Compound, Space group, System, Theory, Remark, Energy of formation [eV]
GaIn8Pt3, Pm-3m, "neutral Ga on the Pt site (Ga_{Pt}), 24-atom cell, from the pure elements", r2SCAN, -, 1.8
Al3AsSb2, I-4m2, "neutral Sb vacancy defect (Vac_{Sb}), 54-atom cell, from the pure elements", PBEsol, doubtful, 3.1
Ga3In5As8, P3m1, "neutral As vacancy defect (Vac_{As}) (next to 4 In), 32-atom cell, from the pure elements", r²SCAN+rVV10, doubtful: it includes the strain energy of another functional's geometry, 2.6
InAg3Mg4, P4/mmm, "neutral Ag vacancy defect (Vac_{Ag}) (site 2 of 3), 64-atom cell, from the pure elements", PBEsol, -, 0.8
Cu4PdPt4, I4/mmm, "neutral H interstitial defect (H_{i}), 27-atom cell, from the pure elements", r²SCAN+D3(BJ)-ATM+SOC, -, 0.4
Ga4Se3Te3, Cm, "neutral Se-on-Te antisite (site 2 of 3), 30-atom cell, from the pure elements", PET-OMat-S (machine-learned potential), -, -0.4
Al5GaIn2N8, Cm, "neutral Ga interstitial (Ga_{i}), 32-atom cell, from the pure elements", SevenNet-0 (machine-learned potential), -, 5.8
Al3Cu3Ir2, P3m1, "neutral Cu vacancy defect (Vac_{Cu}) (next to 4 Al, 3 Cu and 4 Ir), 32-atom cell, from the pure elements", r²SCAN+SOC, doubtful: it includes the strain energy of another functional's geometry, 0.4
IrZnIn2, P63/mmc, "neutral Ir-on-In antisite, 32-atom cell, from the pure elements", SevenNet-l3i5 (machine-learned potential), -, -0.3
Al7Ag5, Pm, "neutral Ag vacancy defect (Vac_{Ag}) (site 3 of 4), 24-atom cell, Al-rich", PBEsol, -, 0.6
ZnHgCd2Te4, Pmm2, "neutral Zn vacancy defect (Vac_{Zn}), 32-atom cell, from the pure elements", MS1, doubtful: it includes the strain energy of another functional's geometry, 2.1
NbTi3Ge8, C222, "neutral Ge on the Ti site (Ge_{Ti}) (site 1 of 2), 24-atom cell, from the pure elements", HSE06, doubtful: it includes the strain energy of another functional's geometry, 4.4
Al2Ag2La, P4/nmm, "neutral Al vacancy defect (Vac_{Al}) (5-fold site), 40-atom cell, from the pure elements", AM05, doubtful: it includes the strain energy of another functional's geometry, 1.6
CsRbC2, Pnma, "neutral Cs vacancy, 32-atom cell, from the pure elements", MACE-MPA-0+D3(BJ) (machine-learned potential), -, 1.4
Mo2V5Nb, I4/mmm, "neutral Nb on the vanadium site (Nb_{V}) (next to 8 V), 32-atom cell, from the pure elements", PET-OMAD-S (machine-learned potential), -, 0.1
Ga2Y4O, I4/mmm, "neutral Ga vacancy defect (Vac_{Ga}), 35-atom cell, from the pure elements", MACE-MPA-0 (machine-learned potential), -, 2.3
Ti2Sn, I4/mmm, "neutral O interstitial, 27-atom cell, Sn-rich", HSE06, doubtful: it includes the strain energy of another functional's geometry, -4.6
CuMoTi, P4/nmm, "neutral Ti on the Cu site (Ti_{Cu}), 24-atom cell, from the pure elements", PBEsol, -, 1.2
ScYN2, Pmm2, "neutral Sc vacancy defect (Vac_{Sc}) (site 2 of 4), 32-atom cell, from the pure elements", HSE06, doubtful: it includes the strain energy of another functional's geometry, 10.7
Rh2CaGe2, I4/mmm, "neutral Ge vacancy defect (Vac_{Ge}), 25-atom cell, from the pure elements", PBEsol, -, 3.2
Mg4STe3, Pmm2, "neutral Te on the S site (Te_{S}), 32-atom cell, from the pure elements", HSE06, -, 0.9
AlGa3As2Sb2, C2, "neutral As vacancy defect (Vac_{As}) (next to 2 Al and 2 Ga), 48-atom cell, from the pure elements", HSE06, doubtful, 3.9
BiSb2GaSe6, -, "neutral Sb vacancy defect (Vac_{Sb}) (5-fold site) in a sheet, 20-atom cell, from the pure elements", r2SCAN, -, 1.0
Al2Mg6Sr, P4/mmm, "neutral B interstitial defect (B_{i}), 72-atom cell, from the pure elements", optB88-vdW, doubtful: it includes the strain energy of another functional's geometry, 0.9
Ga8P3As5, R3m, "neutral O interstitial defect (O_{i}), 48-atom cell, from the pure elements", WC, doubtful: it includes the strain energy of another functional's geometry, -1.3
Rh4PdAl5, P4/mmm, "neutral Pd-on-Rh antisite (site 2 of 2), 40-atom cell, from the pure elements", r²SCAN-L, doubtful: it includes the strain energy of another functional's geometry, 0.7
Ti6Ir7Al16, Fm-3m, "neutral Ir vacancy (site 1 of 2), 29-atom cell, from the pure elements", r2SCAN, -, 3.1
Zn5S2SeTe2, R3m, "neutral Te vacancy defect (Vac_{Te}) (site 2 of 2), 40-atom cell, from the pure elements", PET-OMAD-S (machine-learned potential), -, 2.6
Nb5TaAs2P4, Cm, "neutral As vacancy defect (Vac_{As}) (site 2 of 2), 36-atom cell, from the pure elements", HSE06, doubtful: it includes the strain energy of another functional's geometry, 4.4
GaIn5P4Sb2, P3m1, "neutral Sb on the In site (Sb_{In}) (site 3 of 5), 36-atom cell, from the pure elements", MACE-MPA-0 (machine-learned potential), -, 0.9
AgPd12Y3, P4/mmm, "neutral Y vacancy defect (Vac_{Y}) (site 1 of 2), 32-atom cell, from the pure elements", PET-OMat-S (machine-learned potential), -, 4.9
Ga6P2AsSb3, P1, "neutral As-on-Ga antisite (site 5 of 6), 24-atom cell, from the pure elements", PET-MAD-S 1.6 (machine-learned potential), -, 1.8